low-density non-crystalline InGaZnO4 (mass density 5.53 g/cm³), O atom (bonded to 2 In and 1 Zn at 2.03 to 2.07 Å), defect-free, quenched sample 4 by LAK on r2SCAN geometries (remark: such values missed their lab check; a learned potential made the glass) => quadrupole coupling C_Q of ¹⁷O 4.45 MHz